Simulation summary

1. monoclinic HfO2 (P21/c), F on O's site next to Nb on Hf's site, charge -1, spin 1/2, on the O site with 3 Hf at a mean 2.08 Å, about C1 symmetry, nucleus: Hf with 7 O at 2.04 to 2.29 Å, 3.31 Å from the atom with the most spin: DD-PBE0 on HSE06 geometries (remark: this charge is never the stable one) net spin within the atom's Voronoi cell -0.004 electrons
2. SiO2 (P41212), α-cristobalite structure, in shear on (011) along [100], other stresses relaxed: DFT (PBEsol) (remark: past the first instability in r2SCAN) τ_true(γ = 49%) 16.3 GPa, τ_true(γ = 50.7%) 16.6 GPa, τ_true(γ = 52.5%) 16.5 GPa, τ_true(γ = 56%) 8.21 GPa
3. 3C-SiC (F-43m), Au substituting for Si, 3C polytype, charge -1, spin 1, about C3v symmetry, nucleus: Si with 4 C at 1.85 to 1.90 Å, 3.09 Å from the atom with the most spin, mean of 6 alike: r2SCAN on HSE06 geometries (remark: the ground state is unsure; the isotropic part lacks core polarization) ²⁹Si a_iso 5.64 MHz, ²⁹Si dipolar hyperfine coupling T (A∥ = a_iso + 2T) -0.27 MHz